Relaxed structures from a DFT study of these cases:
- bulk tetragonal (P4mm) PbZr0.5Ti0.5O3; ordered alloy, stress-free
- bulk hcp Ru; stress-free
- a shorted capacitor of tetragonal (P4mm) PbZr0.5Ti0.5O3 (001) between Ru(0001) electrodes; 11 cation planes thick, ending in (Zr,Ti)O2, ordered alloy, hcp Ru strained to fit the film, abrupt single-domain model

They can include metastable forms, forms that only their symmetry keeps from distorting, and reference structures, such as a clean host or a free molecule. Many lattices were held, and may come from another functional. Learned potentials proposed many of the starting structures, and made any amorphous part.

A periodic stack of film and electrode (102 O, 30 Pb, 90 Ru, 18 Ti and 18 Zr atoms), relaxed in r2SCAN+rVV10 with its third lattice vector free, with forces of up to 0.18 eV/Å left:
258
Lattice="5.6398 5.6398 0 -5.6398 11.2795 0 3.4599 -5.2256 36.5775" pbc="T T T"
Pb 0.01 5.651 0.007
Pb 2.828 8.463 -0.002
O -1.378 4.168 1.5
O 1.395 7.118 1.501
O 4.283 7.103 1.507
O 1.377 9.825 1.501
O 1.375 1.473 1.593
O 1.329 4.228 1.588
O 4.276 4.18 1.595
O -1.31 7.059 1.587
O -4.277 9.838 1.592
O -1.36 9.814 1.585
O -1.343 12.728 1.594
O 1.381 12.744 1.59
Ti 0.021 2.825 1.931
Zr 2.835 5.636 1.879
Ti -0.002 8.469 1.926
Zr -2.81 11.285 1.909
Zr 2.826 11.293 1.88
Ti 0.01 14.106 1.953
O 0.011 2.83 3.688
O 0.011 8.47 3.683
O 0.011 14.109 3.716
O 2.831 5.649 3.865
O -2.809 11.289 3.895
O 2.831 11.289 3.863
Pb 2.83 2.829 4.248
Pb 0.01 5.649 4.242
Pb -2.81 8.469 4.249
Pb 5.65 5.649 4.25
Pb 2.83 8.469 4.252
Pb 0.01 11.289 4.251
O 1.368 1.465 5.821
O -1.355 4.188 5.81
O 1.368 4.188 5.814
O 4.285 4.188 5.818
O -1.355 7.105 5.81
O 1.368 7.105 5.81
O 4.285 7.105 5.813
O -4.271 9.828 5.824
O -1.355 9.828 5.819
O 1.368 9.828 5.811
O -1.355 12.744 5.823
O 1.368 12.744 5.817
Zr 2.826 5.646 6.128
Zr -2.814 11.286 6.137
Zr 2.826 11.286 6.131
Ti 0.006 2.826 6.194
Ti 0.006 8.466 6.192
Ti 0.006 14.105 6.193
O 0.002 8.463 7.948
O 0.002 2.823 7.951
O 0.002 14.103 7.953
O 2.822 5.643 8.119
O -2.818 11.282 8.13
O 2.822 11.283 8.118
Pb 2.821 2.822 8.498
Pb 0.001 5.642 8.499
Pb 5.641 5.642 8.499
Pb -2.819 8.462 8.5
Pb 2.821 8.462 8.499
Pb 0.001 11.282 8.498
O 1.359 1.458 10.069
O -1.364 4.181 10.065
O 1.359 4.181 10.065
O 4.276 4.181 10.064
O -1.364 7.098 10.057
O 1.359 7.098 10.058
O 4.276 7.098 10.066
O -4.281 9.821 10.068
O -1.364 9.821 10.065
O 1.359 9.821 10.059
O -1.364 12.738 10.071
O 1.359 12.738 10.065
Ti -0.003 2.819 10.442
Zr 2.817 5.639 10.37
Ti -0.003 8.459 10.436
Zr -2.823 11.279 10.383
Zr 2.817 11.279 10.388
Ti -0.003 14.099 10.442
O -0.007 2.816 12.201
O 5.633 2.816 12.201
O -0.007 8.456 12.189
O 2.812 -0.004 12.379
O 2.812 5.636 12.364
O 2.812 11.276 12.371
Pb -2.828 8.455 12.746
Pb 2.812 8.455 12.723
Pb -0.008 11.275 12.704
Pb 2.812 2.816 12.753
Pb -0.008 5.635 12.75
Pb 5.631 5.635 12.77
O 4.271 1.447 14.243
O -1.39 4.195 14.263
O 1.342 4.191 14.315
O 1.331 7.102 14.313
O 4.267 7.098 14.261
O -1.36 9.821 14.253
O 1.361 9.826 14.265
O 1.363 12.709 14.259
O 1.385 -1.492 14.383
O 1.361 1.452 14.366
O 4.281 4.168 14.361
O -1.386 7.107 14.378
Zr 2.836 -0.005 14.631
Zr 2.81 5.649 14.594
Ti -0.039 2.84 14.664
Ti 5.642 2.756 14.683
Ti 0.006 8.498 14.688
Zr 2.805 11.266 14.664
O 5.661 2.546 16.426
O -0.173 2.894 16.398
O 0.008 8.644 16.447
O 3.121 -0.084 16.631
O 2.73 5.775 16.573
O 2.677 11.255 16.693
Pb 5.607 5.663 16.847
Pb -2.834 8.491 16.833
Pb 2.853 2.815 16.901
Pb 0.138 5.717 16.946
Pb 2.896 8.406 17.129
Pb -0.012 11.242 17.128
O 1.349 1.43 18.172
O 4.31 4.215 18.188
O 1.411 -1.532 18.277
O 1.373 4.16 18.291
O -1.437 7.227 18.35
O 4.363 7.006 18.472
O 1.368 7.061 18.556
Zr 2.719 0.026 18.882
O 4.044 1.693 18.919
Ti 0.127 2.77 18.875
O -1.359 4.059 18.879
Zr 2.875 5.567 18.855
Zr 2.86 11.318 18.906
Ti 5.598 2.941 18.953
Ti -0.028 8.409 19.026
O 1.444 9.751 18.986
O -1.226 10.043 18.968
O 1.146 12.627 18.96
Ru 3.769 1.935 21.136
Ru 4.185 9.112 21.177
Ru 1.535 9.805 21.191
Ru -1.1 10.476 21.184
Ru 0.866 12.471 21.165
Ru 1.137 2.668 21.281
Ru 5.673 3.846 21.299
Ru 3.048 4.56 21.347
Ru 0.416 5.331 21.331
Ru 4.904 6.448 21.272
Ru 2.278 7.191 21.293
Ru -2.989 8.706 21.344
Ru 1.836 0.056 21.368
Ru -2.175 6.092 21.423
Ru -0.337 7.891 21.384
Ru 3.446 0.418 23.289
Ru 5.301 2.285 23.278
Ru 0.045 3.79 23.32
Ru 1.928 5.682 23.343
Ru 3.804 7.571 23.301
Ru 0.423 10.939 23.255
Ru 1.55 -1.476 23.388
Ru 0.779 1.179 23.392
Ru 2.694 3.017 23.361
Ru 4.55 4.939 23.388
Ru 1.182 8.319 23.376
Ru -1.457 9.068 23.352
Ru 3.041 10.174 23.355
Ru 2.285 12.815 23.352
Ru -0.688 6.398 23.456
Ru 4.561 -0.698 25.438
Ru 1.932 0.049 25.444
Ru 6.414 1.166 25.435
Ru 3.811 1.918 25.439
Ru 5.676 3.79 25.443
Ru 2.675 -2.594 25.47
Ru 1.162 2.692 25.456
Ru 3.038 4.558 25.464
Ru 0.434 5.289 25.493
Ru -2.229 6.053 25.484
Ru 4.907 6.456 25.473
Ru 2.304 7.191 25.472
Ru -0.333 7.945 25.479
Ru 4.176 9.07 25.46
Ru 1.535 9.835 25.462
Ru 4.193 -2.244 27.593
Ru 1.553 -1.483 27.584
Ru 6.09 -0.359 27.598
Ru 3.431 0.414 27.562
Ru 0.801 1.157 27.596
Ru 7.946 1.527 27.603
Ru 5.327 2.286 27.592
Ru 2.69 3.037 27.597
Ru 0.025 3.807 27.623
Ru 4.583 4.904 27.606
Ru 1.934 5.672 27.632
Ru -0.691 6.412 27.635
Ru 3.811 7.555 27.63
Ru 1.209 8.28 27.613
Ru 3.073 10.168 27.636
Ru 4.534 -0.702 29.638
Ru 2.679 -2.606 29.725
Ru 1.936 0.012 29.697
Ru 6.444 1.168 29.734
Ru 3.821 1.912 29.704
Ru 1.134 2.726 29.668
Ru 3.088 4.537 29.715
Ru 4.941 6.408 29.734
Ru -0.29 7.918 29.737
Ru 1.579 9.774 29.74
Ru 5.71 3.772 29.759
Ru 0.428 5.306 29.811
Ru -2.215 6.049 29.758
Ru 2.339 7.15 29.802
Ru 4.183 9.064 29.824
Ru 0.87 1.206 31.644
Ru 4.272 -2.176 31.672
Ru 6.018 -0.437 31.659
Ru 3.445 0.399 31.673
Ru 2.651 2.967 31.676
Ru 1.633 -1.44 31.79
Ru 7.925 1.571 31.784
Ru 5.27 2.226 31.799
Ru 4.645 4.83 31.808
Ru 2.084 5.541 31.813
Ru -0.79 6.544 31.815
Ru 3.934 7.431 31.842
Ru 1.296 8.207 31.845
Ru 2.961 10.255 31.84
Ru -0.022 3.872 31.882
O 4.969 -1.203 33.571
O 2.02 1.985 33.575
O -1.002 7.212 33.842
O 2.077 -1.086 33.876
O 4.869 1.895 33.882
O 7.726 1.859 33.903
O 4.86 4.581 33.93
O 2.285 4.879 33.862
O 4.476 7.287 33.889
O 2.457 10.442 33.887
O -0.445 4.226 33.982
O 1.742 7.868 33.962
Ti 3.444 -2.487 34.237
Zr 0.605 0.397 34.21
Zr 6.337 0.417 34.213
Ti 3.485 3.302 34.244
Zr 0.65 6.058 34.269
Ti 3.472 8.871 34.333
O 3.586 -2.403 35.988
O 3.352 3.213 35.997
O 3.465 8.871 36.117
O 6.278 0.304 36.172
O 0.661 0.529 36.165
O 0.638 6.064 36.247
Pb 0.618 3.265 36.538
Pb 0.679 8.854 36.538
Pb -2.154 6.041 36.56
Pb 3.46 6.086 36.557
